Computed values

Calculations on N_O in amorphous In-Ga-Zn-O (In:Ga:Zn = 3:2:1) (O site originally coordinated by two Ga at 1.88 and 1.89 Å and two In at 2.25 and 2.29 Å) with DD-PBE0 (remark: a learned potential made the glass; not checked against measurements, and a related check on crystals missed; one site in one model) yield an energy change on filling the oxygen vacancy from ½N₂ (charge 0 before and -1 after, Fermi level at the conduction band edge, negative if favourable) of -0.33 eV and an energy change on filling the oxygen vacancy from ½N₂ (charge +2 before and -1 after, Fermi level at the conduction band edge, negative if favourable) of -1.48 eV.
With DD-PBE0, we obtain for N on O's site in amorphous InGaZnO4 of low density (4.75 g/cm³) (at an O site originally bonded to Ga at 1.80 Å, Zn at 1.91 Å, Zn at 2.10 Å) (remark: a learned potential made the glass; not checked against measurements, and a related check on crystals missed; one site in one model) an energy change on filling the oxygen vacancy from ½N₂ (charge 0 before and -1 after, Fermi level at the conduction band edge, negative if favourable) of 0.05 eV and an energy change on filling the oxygen vacancy from ½N₂ (charge +2 before and -1 after, Fermi level at the conduction band edge, negative if favourable) of -3.27 eV.
Calculations on substitutional N on the O site in amorphous In-Ga-O (In:Ga = 1:2) (at an O site with original Ga–O bond lengths of 1.88, 1.91 and 1.95 Å) with HSE06 (remark: a learned potential made the glass; not checked against measurements, and a related check on crystals missed; one site in one model) yield an energy change on filling the oxygen vacancy from ½N₂ (charge 0 before and -1 after, Fermi level at the conduction band edge, negative if favourable) of -0.91 eV and an energy change on filling the oxygen vacancy from ½N₂ (charge +2 before and -1 after, Fermi level at the conduction band edge, negative if favourable) of -1.04 eV.
With r2SCAN, we obtain for F on O's site in amorphous In-Zn oxide (In:Zn = 1:2) (mean over sites) (remark: a learned potential made the glass; not checked against measurements; the sites that gave a value needn't be typical) an energy change on filling the oxygen vacancy from ½F₂ (charge 0 before and +1 after, Fermi level at the conduction band edge, negative if favourable) of -4.77 eV.
With HSE06, we obtain for substitutional F on the O site in amorphous Ga-Zn-O (Ga:Zn = 5:1) (O site originally coordinated by two Ga at 1.90 and 1.92 Å and two Zn at 2.01 and 2.12 Å) (remark: a learned potential made the glass; not checked against measurements; one site in one model) an energy change on filling the oxygen vacancy from ½F₂ (charge 0 before and +1 after, Fermi level at the conduction band edge, negative if favourable) of -3.75 eV and an energy change on filling the oxygen vacancy from ½F₂ (charge +2 before and +1 after, Fermi level at the conduction band edge, negative if favourable) of -5.45 eV.
With HISS, we obtain for substitutional N on the O site in amorphous Ga-Zn-O (Ga:Zn = 2:1) (O site originally coordinated by two Ga at 1.85 and 2.03 Å and two Zn at 2.12 and 2.15 Å) (remark: a learned potential made the glass; not checked against measurements, and a related check on crystals missed; one site in one model) an energy change on filling the oxygen vacancy from ½N₂ (charge 0 before and -1 after, Fermi level at the conduction band edge, negative if favourable) of -1.11 eV and an energy change on filling the oxygen vacancy from ½N₂ (charge +2 before and -1 after, Fermi level at the conduction band edge, negative if favourable) of -2.42 eV.
Calculations on F on O's site in amorphous In-Ga-Zn oxide (In:Ga:Zn = 1:3:2) (at an O site originally bonded to Ga at 1.87 Å, In at 2.07 Å, In at 2.07 Å) with HSE06 (relaxed in HSE06) (remark: a learned potential made the glass; not checked against measurements; one site in one model) yield an energy change on filling the oxygen vacancy from ½F₂ (charge 0 before and +1 after, Fermi level at the conduction band edge, negative if favourable) of -3.62 eV and an energy change on filling the oxygen vacancy from ½F₂ (charge +2 before and +1 after, Fermi level at the conduction band edge, negative if favourable) of -5.24 eV.
With HISS, we obtain for F on O's site in amorphous In-Ga-Zn oxide (In:Ga:Zn = 1:2:1) (mean over sites) (remark: a learned potential made the glass; not checked against measurements; the sites that gave a value needn't be typical) an energy change on filling the oxygen vacancy from ½F₂ (charge 0 before and +1 after, Fermi level at the conduction band edge, negative if favourable) of -4.36 eV and an energy change on filling the oxygen vacancy from ½F₂ (charge +2 before and +1 after, Fermi level at the conduction band edge, negative if favourable) of -5.35 eV.
Calculations on substitutional F on the O site in amorphous In-Zn-O (In:Zn = 1:1) (O site originally coordinated by three Zn (1.93, 1.95, 2.18 Å) and one In (2.05 Å)) with HISS (remark: a learned potential made the glass; not checked against measurements; one site in one model) yield an energy change on filling the oxygen vacancy from ½F₂ (charge 0 before and +1 after, Fermi level at the conduction band edge, negative if favourable) of -4.24 eV and an energy change on filling the oxygen vacancy from ½F₂ (charge +2 before and +1 after, Fermi level at the conduction band edge, negative if favourable) of -4.38 eV.
Calculations on N_O in amorphous In-Ga-Zn-O (In:Ga:Zn = 1:1:2) (on a threefold-coordinated O site with Ga (1.79, 1.85 Å) and Zn (1.94 Å) neighbors in the pristine host) with HISS (remark: a learned potential made the glass; not checked against measurements, and a related check on crystals missed; one site in one model) yield an energy change on filling the oxygen vacancy from ½N₂ (charge 0 before and -1 after, Fermi level at the conduction band edge, negative if favourable) of -0.44 eV and an energy change on filling the oxygen vacancy from ½N₂ (charge +2 before and -1 after, Fermi level at the conduction band edge, negative if favourable) of -1.22 eV.
Calculations on Cl_O in amorphous In-Ga-Zn-O (In:Ga:Zn = 2:1:1) (O site, originally CN = 4 with r(O–In) = 2.10, 2.17, 2.19, 2.38 Å) with HISS (remark: a learned potential made the glass; not checked against measurements; one site in one model) yield an energy change on filling the oxygen vacancy from ½Cl₂ (charge 0 before and +1 after, Fermi level at the conduction band edge, negative if favourable) of -1.71 eV and an energy change on filling the oxygen vacancy from ½Cl₂ (charge +2 before and +1 after, Fermi level at the conduction band edge, negative if favourable) of -3.33 eV.
With HISS, we obtain for N on O's site in amorphous Ga-Zn oxide (Ga:Zn = 1:5) (at an O site originally bonded to Ga at 1.84 Å, Zn at 1.96 Å, Zn at 2.06 Å, Zn at 2.15 Å) (remark: a learned potential made the glass; not checked against measurements, and a related check on crystals missed; one site in one model) an energy change on filling the oxygen vacancy from ½N₂ (charge 0 before and -1 after, Fermi level at the conduction band edge, negative if favourable) of -0.88 eV and an energy change on filling the oxygen vacancy from ½N₂ (charge +2 before and -1 after, Fermi level at the conduction band edge, negative if favourable) of -3.28 eV.
Calculations on N_O in amorphous In-Ga-Zn-O (In:Ga:Zn = 3:1:2) (O site, originally CN = 4 with r(O–In) = 2.10, 2.18, 2.21, 2.27 Å) with DD-PBE0 (remark: a learned potential made the glass; not checked against measurements, and a related check on crystals missed; one site in one model) yield an energy change on filling the oxygen vacancy from ½N₂ (charge 0 before and -1 after, Fermi level at the conduction band edge, negative if favourable) of 0.03 eV and an energy change on filling the oxygen vacancy from ½N₂ (charge +2 before and -1 after, Fermi level at the conduction band edge, negative if favourable) of -0.26 eV.
With DD-PBE0, we obtain for F_O in amorphous In-Ga-Zn-O (In:Ga:Zn = 2:1:2) (where the host O had one 1.82 Å bond to Ga and three bonds to In of 2.17, 2.27 and 2.31 Å) (remark: a learned potential made the glass; not checked against measurements; one site in one model) an energy change on filling the oxygen vacancy from ½F₂ (charge 0 before and +1 after, Fermi level at the conduction band edge, negative if favourable) of -4.00 eV and an energy change on filling the oxygen vacancy from ½F₂ (charge +2 before and +1 after, Fermi level at the conduction band edge, negative if favourable) of -4.71 eV.
Calculations on substitutional N on the O site in amorphous In-Zn-O (In:Zn = 2:1) (O site originally coordinated by three In at 2.11, 2.14 and 2.16 Å and one Zn at 2.39 Å) with HSE06 (remark: a learned potential made the glass; not checked against measurements, and a related check on crystals missed; one site in one model) yield an energy change on filling the oxygen vacancy from ½N₂ (charge 0 before and -1 after, Fermi level at the conduction band edge, negative if favourable) of 1.55 eV and an energy change on filling the oxygen vacancy from ½N₂ (charge +2 before and -1 after, Fermi level at the conduction band edge, negative if favourable) of 3.52 eV.
With r2SCAN, we obtain for N_O in amorphous In-Ga-Zn-O (In:Ga:Zn = 10:1:1) (averaged across sites) (remark: a learned potential made the glass; not checked against measurements, and a related check on crystals missed; the sites that gave a value needn't be typical) an energy change on filling the oxygen vacancy from ½N₂ (charge 0 before and -1 after, Fermi level at the conduction band edge, negative if favourable) of 0.99 eV and an energy change on filling the oxygen vacancy from ½N₂ (charge +2 before and -1 after, Fermi level at the conduction band edge, negative if favourable) of 1.59 eV.